According to DFT (r2SCAN), the Sb_Si–O_i complex in zincblende SiGe (an ordered alloy, charge -1, Cs symmetry, local vibrational mode: the 4th highest of 8, mostly of atoms other than the defect's O) has a harmonic wavenumber of 433 cm-1 and a harmonic wavenumber (¹⁸O in place of ¹⁶O at the defect's O) of 432 cm-1.

At the PBEsol at r²SCAN's lattice level, the Ta_Hf–H_i complex in HfO2 [Pca21, orthorhombic] (charge -1, C1 symmetry, local vibrational mode: the 2nd highest of 3) shows a harmonic wavenumber of 1396 cm-1.

At the hybrid DFT (HSE06) level, an N vacancy with 2 H atoms added near the interface between Si3N4 and the polar faces of GaN (depth 1.5 Å in a-Si3N4 from interface 1 with the Ga face (0001) of GaN) (remark: one site in one model; shallow levels aren't counted; the passivant doesn't stay bonded at the defect; the defect moves or rebonds away from this site) shows a stable charge with the Fermi level at the VBM of GaN of 3 e and a stable charge with the Fermi level at the CBM of GaN of -1 e.

At the r²SCAN+rVV10 level, a cluster of 6 Ti atoms on a MoS2 monolayer (most stable configuration found, no reaction with the surface) (remark: this method missed its lab check; the intact adatom is only metastable; rests on an intact structure that is metastable against reacting with the surface) shows a binding energy per atom against isolated adatoms (positive if bound) of 1.17 eV and an energy to detach one atom as an isolated adatom of 1.47 eV.

At the r²SCAN on HSE06 geometries level, the Ge_La–Vac_O complex in hexagonal La2O3 [P-3m1, trigonal] (charge 0, spin 1/2, on the O site with 4 La at a mean 2.39 Å, about Cs symmetry, nucleus: O with 4 La at 2.32 to 2.57 Å, part of the defect, 3.39 Å from the atom with the most spin) (remark: this charge is never the stable one) shows a quadrupole coupling eQVzz/h of ¹⁷O of -1.36 MHz and a net spin on the atom (in its Voronoi cell) of 0.026 electrons.

At the ωB97M-V/C-PCM//B3LYP-D4 level, HCl attack on a ScF2(H2O)-NHSc(OH)2(H2O) cluster representing ScN with Sc–N bond rupture in aqueous medium (with 3 extra waters treated explicitly, 1 mol L⁻¹ preassembled etchant, metal first coordinates the incoming group) (remark: this method missed its lab check; the change with temperature is unreliable; the metal has fewer neighbors than in many solids, so may react far more easily than its film; the metal may hold too few waters; ωB97M-V's barriers on metals are below measured ones; forms with a further bridge, which can be much lower, were left out) shows a log10 of the Eyring rate per bond in s⁻¹ (80 °C, 1 mol/L of preassociated etchant) of 3.4.

According to r²SCAN ΔSCF, La on Hf's site next to Si on Hf's site in HfSiO4 [I41/amd] (charge -1, atom: Si with 5 O at 1.72 to 1.84 Å, part of the defect) (remark: such values missed their lab check; the frozen core may make Si's shifts 10 to 20% too large) has a core-level Si 2p binding-energy shift (relative to the perfect crystal) of 2.10 eV, an initial-state part of the Si 2p shift (relative to the perfect crystal) of 2.35 eV and a final-state (screening) part of the Si 2p shift (relative to the perfect crystal) of -0.25 eV.

According to G0W0@ωB97X-D3(BJ)//ωB97X-D3(BJ), gaseous SiF4(thf) (name: tetrafluoro(tetrahydrofuran)silicon) has a binding energy of occupied level 1 (counted from the highest, with levels of like energy grouped) of 11.3 eV, a binding energy of occupied level 2 (counted from the highest, with levels of like energy grouped) of 12.7 eV, a binding energy of occupied level 3 (counted from the highest, with levels of like energy grouped) of 12.9 eV, a binding energy of occupied level 4 (counted from the highest, with levels of like energy grouped) of 13.2 eV, a binding energy of occupied level 5 (counted from the highest, with levels of like energy grouped) of 13.3 eV and a binding energy of occupied level 6 (counted from the highest, with levels of like energy grouped) of 14.8 eV.

According to RPBE//r²SCAN+rVV10, the reaction O(g) → O(surface) on H-capped Ge(110) (H:Ge = 1:1 in the top layer) carrying 8.8 adsorbed O per nm² (1.36 nm² supercell) (remark: r2SCAN+rVV10 missed its lab check on metals) has a mean reaction energy (from zero up to this coverage) of -5.29 eV.

At the r²SCAN molecular dynamics level, one impact of a neutral 50 eV Ar atom on β-Si3N4(0001), bare and reconstructed (incident 55° off normal, on a line 0.82 Å from N 0.5 Å below the top and 1.53 Å from Si 1.9 Å below the top, slab at 0 K, at peak force on the projectile) (remark: one trajectory, not a mean) shows a force on the projectile of 40.5 eV/Å, a distance from the projectile to the nearest Si atom of 1.55 Å, a depth of the projectile (below the host's highest atom, negative above it) of 0.49 Å and a kinetic energy of the projectile of 8.47 eV.

At the RPBE//rev-vdW-DF2 level, Cl transfer to the surface (SiH3Cl* → SiH3* + Cl*) on the Si-terminated NiSi2(111) slab with a preadsorbed Ni layer of 15.6 atoms nm⁻² (supercell area of 1.15 nm²) (remark: not checked against measurements) shows a reaction energy (each species adsorbed separately) of -0.17 eV.

At the DFT (PBEsol) level, Hf diffusion in bulk fcc Cu (remark: the same calculation in r2SCAN missed its lab check) shows an energy of the substitutional Hf above the most stable state of Hf there of 0.00 eV and an energy of the pair of substitutional Hf and a vacancy on Cu sites above the most stable state of Hf there of 1.04 eV.

According to RPBE//rev-vdW-DF2, the reaction HCOOH* → COOH* + H* on Ir(111) precovered with 1.9 hfac per nm² (1.61 nm² cell, hfac: hexafluoroacetylacetonate) (remark: any barrier to entering the layer is left out) has an energy of the transition state relative to the gas-phase reactant of 1.04 eV.

According to HISS, an O vacancy near the interface of monoclinic ZrO2(001) on amorphous SiO2 (0.5 Å into the monoclinic ZrO2 from interface 2, at a site bonded to 1 Si + 2 Zr) (remark: one site in one model; shallow levels aren't counted; a nearby site is lower; a lower state of another sort isn't counted) has a stable charge with the Fermi level at the VBM of monoclinic ZrO2 of 2 e and a stable charge with the Fermi level at the CBM of monoclinic ZrO2 of 0.00 e.

At the LAK on r²SCAN geometries level, an In atom (bonded to 6 O and 1 H; to 5 O without the defect; 2.30 Å from the defect) at interstitial H (charge -1; as H on metal; nearest metals Ga at 1.5 Å, In at 2.3 Å, Ga at 2.3 Å, Ga at 3.5 Å and Ga at 3.5 Å) in amorphous InGaO_x (In/Ga = 1/5) (remark: such values missed their lab check, which had only other elements; a learned potential made the glass; usually not the lowest form at this charge; includes a lasting rearrangement of the glass) shows a quadrupole coupling C_Q of ¹¹⁵In of 335 MHz.

According to HSE06 ΔSCF on r²SCAN geometries, amorphous InZnO_x (In/Zn = 5/1) (defect-free) (remark: such values missed their lab check; a learned potential made the glass) has a change in the mean binding-energy difference O 1s less In 3d (relative to crystalline In2O3, mean over 7 quenched samples) of -0.16 eV, a change in the mean binding-energy difference O 1s less In 3d (relative to crystalline In2O3, lowest of 7 quenched samples) of -0.20 eV, a change in the mean binding-energy difference O 1s less In 3d (relative to crystalline In2O3, highest of 7 quenched samples) of -0.11 eV, a scatter (1σ) of the change in the mean binding-energy difference O 1s less In 3d (over 7 quenched samples) of 0.03 eV, a change in the mean binding-energy difference O 1s less Zn 2p (relative to crystalline ZnO, mean over 7 quenched samples) of -0.49 eV and a change in the mean binding-energy difference O 1s less Zn 2p (relative to crystalline ZnO, lowest of 7 quenched samples) of -0.60 eV.